Calculated properties

According to r2SCAN, CeFe2Al10 (space group Cmcm) has an atomic volume of 15.6 A^3/atom. At the r2SCAN level, Ca<sub>7</sub>Hf<sub>12</sub>SnO<sub>32</sub> (space group Cm) shows an atomic volume of 14.2 A^3/atom. At the r2SCAN level, CuCr2Te4 (space group Fd-3m) shows an atomic volume of 25.1 A^3/atom. At the r²SCAN+rVV10 level, KCuTiTe<sub>3</sub> (space group P2<sub>1</sub>/m) shows an atomic volume of 27.8 A^3/atom.